Within DD-PBE0 on HSE06 geometries, a defect pair of a F-for-O substitution and a N-for-O substitution (F_O–N_O) in theta-Al₂O₃ in #12 (q = +1, S = 1/2, 3-fold and 3-fold coordinated O sites with mean Al–O distances of 1.83 and 1.79 Å, approximate C1 symmetry) is found to have a total aluminum spin population of 0.00 electrons, a total fluorine spin population of 0.00 electrons, a total nitrogen spin population of 0.87 electrons and a total oxygen spin population of 0.13 electrons. Within DFT-r2SCAN, an O atom (bonded to 1 Ga and 2 Zn at 1.82 to 1.97 Å) in In-Ga-Zn oxide (amorphous, 1:1:2 metal atomic ratio) (sample 8, generated by quenching, no defect introduced) (remark: such values missed their lab check; a learned potential made the glass; the sign means little, as η is near 1) is found to have a nuclear quadrupole coupling constant C_Q of ¹⁷O of 4.42 MHz and a quadrupole asymmetry parameter η of 0.98. Within r2SCAN ΔSCF, In on Zn's site next to a vacancy of Se in zinc-blende ZnSe in F-43m (charge +1, atom: Zn with 3 Se at 2.38 to 2.39 Å, 2.8 Å from the defect) (remark: such values missed their lab check, which had only other elements) is found to have a Zn 2p core-level binding energy shift from the defect-free crystal of 0.77 eV, an initial-state term of ΔEB(Zn 2p) (defective minus perfect crystal) of 0.79 eV and a ΔEB(Zn 2p) due to final-state effects (vs. the pristine host) of -0.02 eV. an intermediate of the gas-phase reaction Hf(CH3O)3Cp + SiH(OSiH3)3 → HfH(CH3O)2Cp + Si(OCH3)(OSiH3)3 (singlet, with both the old and the new bonds; second reactant: a molecular model of a hydride; surface modeled: silica) was studied in ωB97M-V//ωB97X-D3(BJ) (remark: not checked against measurements), where its relative enthalpy at 298 K (vs. separated reactants) equals -19.6 kJ/mol. Within DFT-r2SCAN, N-decorated O vacancy near the interface of amorphous Al₂O₃ on amorphous InGaZn₄O₇ (6.4 Å from interface 1 on the amorphous InGaZn₄O₇ side) (remark: one site in one model; a metastable level in HSE06; the glass itself may hold the carrier; the passivant doesn't stay bonded at the defect; a nearby site is lower; a lower state of another sort isn't counted; includes a wider rearrangement of the stack; the same calculation in HSE06 missed its lab check) is found to have a thermodynamic transition level ε(+5/+4) relative to the valence band maximum of amorphous InGaZn₄O₇ of 0.56 eV. A surface Pt atom (bonded to 9 Pt, and to Mo of the adsorbate; 0.2 Å above the adsorbate-free surface's top heavy atom) beside the adsorbed product of the step MoF6 → MoF5* + F* on pristine platinum (111) substrate (at a coverage of 0.94/nm²) was studied in PBEsol ΔSCF on r2SCAN+rVV10 geometries (remark: its lab check passed, but had no case like this; the program warned about the relaxation's electronic state; the product may have lower forms), where its Pt 4f7/2 binding energy (referenced to the Fermi level, calibrated to one measured line) equals 71.57 eV and its EB(Pt 4f7/2) − EB(substrate Pt 4f7/2) equals 0.51 eV. Within r2SCAN+rVV10, rutile TiO₂ with 2 Al_Ti and 1 V_O per 8-f.u. cell ((110) layer lattice-matched by strain to IrO₂, lowest in energy of the arrangements tried, Cm space group) (remark: not checked against measurements; the film keeps a shear from its dopants' order) is found to have an in-plane lattice-mismatch strain via basal parameter a (negative if compressive) of -1.32 % and an imposed in-plane lattice strain via the c-axis length (+ = tensile) of 7.01 %. Within r2SCAN+rVV10, a vacuum-separated HfO₂ (101) slab containing 6 cation planes and constructed from the tetragonal structure (space group P42/nmc) (La in the cation layer nearest the surface, 2 La-for-Hf substitution and 1 missing O per 45 Å² cell, nothing adsorbed, axes of the 3.6 × 3.6 × 5.2 Å cell) (remark: not checked against measurements; the doped film is only metastable) is found to have a dopant-induced mean bond-vector change of cation layer 1 (layers counted from the face near the dopants) of 0.47 Å, a dopant-induced mean bond-vector change of cation layer 2 (layers counted from the face near the dopants) of 0.43 Å, a dopant-induced mean bond-vector change of cation layer 3 (layers counted from the face near the dopants) of 0.11 Å, a dopant-induced mean bond-vector change of cation layer 4 (layers counted from the face near the dopants) of 0.04 Å, a dopant-induced mean bond-vector change of cation layer 5 (layers counted from the face near the dopants) of 0.01 Å and a dopant-induced mean bond-vector change of cation layer 6 (layers counted from the face near the dopants) of 0.01 Å.